Simulation summary

clean Ru(0001) compared with amorphous HfO2 with an OH density of 6.7 nm⁻², initial uptake of HfCl4 after the inhibitor benzaldehyde (100 Pa; a layer with a one-molecule gap in each cell wherever it stays), precursor pressure at the surface 10 Pa / transition-state theory on r²SCAN+rVV10 (no better than guessing on published processes) (remark: this method missed its lab check on sticking probabilities; first steps on ideal surfaces, not a film's selectivity; one patch of a glass that a learned potential made; this approach missed its lab check on selectivity; uptake on HfO2 may be too high; uptake on Ru(0001) may be too high) / log10 of the uptake rate on Ru(0001) over that on HfO2 (150 °C): 0.0 / log10 of the uptake rate on Ru(0001) over that on HfO2 (250 °C): -0.7